With r²SCAN+rVV10, we obtain for a Bi atom occupying a Mo lattice site (Bi(Mo)) in 2H-molybdenum disulfide in P6₃/mmc (remark: this charge state isn't settled) a nearest-neighbour distance d_NN of Bi (neighbour: S), charge -1 of 2.61 Å and a Δr(Bi) from the lattice site, q = -1 of 0.09 Å.
Calculations on an S atom (in CH3S; bonded to C, and to 3 Ru of the surface) of reacted MeSH (split into CH3S (on Ru) and H (on Ru)) on pristine ruthenium (0001) substrate (coverage 0.99 × 10¹⁴ cm⁻²) with r²SCAN ΔSCF on r²SCAN+rVV10 geometries (remark: not checked against measurements; other products may be lower) yield a core-level S 2p3/2 binding-energy shift (relative to S bonded to H and C in gaseous MeSH, after adding the adsorbate-free surface's work function) of -1.53 eV, an initial-state part of the S 2p3/2 shift (relative to S bonded to H and C in gaseous MeSH, after adding the adsorbate-free surface's work function) of 2.48 eV and a final-state (screening) part of the S 2p3/2 shift (relative to S bonded to H and C in gaseous MeSH, after adding the adsorbate-free surface's work function) of -4.01 eV.
Calculations on Bi_W in a-W₂N (average over sites) with r²SCAN (remark: not checked against measurements; a learned potential made the glass; sites were chosen for an easy hop of the host's atom) yield an E_b(solute–V_W), neighbouring pair, positive for attraction of 1.10 eV.
With G0W0 from r²SCAN + r²SCAN relaxation energies, we obtain for Y on Ce's site in ceria (CeO2) in Fm-3m (remark: r2SCAN misplaces the host's 4f levels; less sure for a partly filled d or f shell; the host's gap may be too narrow; the carriers probably lie mostly on the host's atoms; not converged with the cell's size; not checked against measurements) a (2+/+) double donor level above the valence band of 0.50 eV.
Calculations on a slab model of the monoclinic ZrO₂ (001) surface (P21/c, free-standing, 6 cation layers) (27 Å² surface cell, 3 H₂O added to each of the top and bottom faces) with r²SCAN+rVV10 (remark: this method missed its lab check) yield an E_surf (mean of both faces, relative to the crystal and free H2O at 0 K) of -0.52 J/m2 and a ΔE_ads per H₂O vs. the bare slab (exothermic if negative) of -1.312 eV.
With transition-state theory on r²SCAN+rVV10, we obtain for the reaction Al-O + H2 → Al-H + H-O of one molecule with one Al-O bond in non-crystalline Al₂O₃ (one representative bond, d(Al–O) = 1.79 Å, forming ∠Al–O–Al = 121° and 129°, attacked Al bound to 5 O, leaving O to 3 Al) (remark: not checked against measurements; a learned potential made the glass; may be several orders of magnitude too high; the search is unsure in glasses with a metal; rough, as the saddle's unstable mode wasn't resolved; the attacked bond doesn't fully break; a higher saddle may lie on the way; no tunnelling or back reaction) a log₁₀ of the pseudo-first-order rate constant per bond in s⁻¹, in equilibrium with gas at 1 bar and 25 °C of -41.5.
Calculations on a Ba atom occupying an In lattice site (Ba(In)) in ZnInGaO₄ (indium gallium zinc oxide) in R3m with r²SCAN with HSE06 band edges + a polaron self-interaction correction (remark: the host's gap may be too narrow; this method missed its lab check) yield a (0/-) acceptor level above the valence band of 0.74 eV and a (0/-) acceptor level below the conduction band of 2.29 eV.
With LAK on r²SCAN geometries, we obtain for an In atom (neighbours O at 2.02, 2.07, 2.10, 2.29 and 2.37 Å; nearest metal Zn at 2.78 Å; 2.72 Å from the defect) at an O vacancy holding one H (charge 0; as H on metal; the missing O was bonded to 3 In; nearest metals In at 2.0 Å, In at 2.0 Å, In at 2.7 Å, In at 3.4 Å and In at 3.5 Å) in amorphous In-Zn-O with In:Zn = 2:1 (remark: not checked against measurements; a learned potential made the glass; it may ionize in a larger cell; the isotropic part lacks core polarization; this form is never the stable one in HSE06) an isotropic part of the ¹¹⁵In hyperfine tensor of -75.4 MHz, a smallest-magnitude principal value of the ¹¹⁵In hyperfine tensor of -62.0 MHz, a ¹¹⁵In HFCC (intermediate-magnitude principal component) of -81.9 MHz and a ¹¹⁵In hyperfine interaction along the principal axis of strongest coupling of -82.3 MHz.
Calculations on an O atom (neighbours Ga at 1.86 Å (which has 4 O), Ga at 2.14 Å (5 O), In at 2.25 Å (4 O), In at 2.52 Å (4 O); 2.91 Å from the defect) at an O vacancy (charge +1; the missing O was bonded to 2 In, 1 Ga and 1 Zn; nearest metals In at 2.0 Å, In at 2.0 Å, Ga at 2.2 Å, Zn at 2.5 Å and Zn at 3.6 Å) in In-Ga-Zn oxide (amorphous, 1:3:2 metal atomic ratio) with HSE06 on r²SCAN geometries (remark: not checked against measurements; a learned potential made the glass; this form is never the stable one in HSE06) yield a Fermi contact coupling A_iso of ¹⁷O of -163 MHz, a ¹⁷O hyperfine coupling A_xx (smallest-magnitude principal value) of -149 MHz, a principal ¹⁷O hyperfine coupling constant of intermediate magnitude of -151 MHz and a largest-magnitude principal value of the ¹⁷O hyperfine tensor of -190 MHz.
With rev-vdW-DF2, we obtain for the CH₂CH* + O* → CH₂C* + OH* step on the (111) surface of Mo a length of the breaking C-H bond in the transition state of 1.37 Å, a TS H···O distance (bond formation) of 1.32 Å, an abs(ν_imag) at the TS, rigid slab of 1363 1/cm, a q_Bader(ads) at the TS of -1.87 e and a zero-point energy contribution to the forward activation barrier of -0.14 eV.
With LAK on r²SCAN geometries, we obtain for an In atom (bonded to 5 O; to 6 O without the defect; 2.66 Å from the defect) at an O vacancy holding two H (charge +2; as one H on metal and a hydroxyl; the missing O was bonded to 3 In and 1 Zn; nearest metals Zn at 2.1 Å, In at 2.1 Å, In at 2.2 Å, In at 2.7 Å and Zn at 2.8 Å) in amorphous In-Zn-O with In:Zn = 1:3 (remark: such values missed their lab check, which had only other elements; a learned potential made the glass) a QCC C_Q for In-115 of 161 MHz.
With GGA-PBEsol, we obtain for the band of the antisymmetric N-H stretch of weakly hydrogen-bonded NH2 bonded to Si (4 modes per cell) at the reacting site before the step N-H* + Hf(MeCp)2Me(OMe) → N-Hf(MeCp)2(OMe)* + CH4 on β-Si₃N₄(0001) with surface densities of 6.0 nm⁻² for NH₂ and 6.0 nm⁻² for NH (cell area 1.5 nm²) (remark: such values missed their lab check in r2SCAN+rVV10) an intensity-weighted ⟨ν̃_harm⟩ of 3509 1/cm.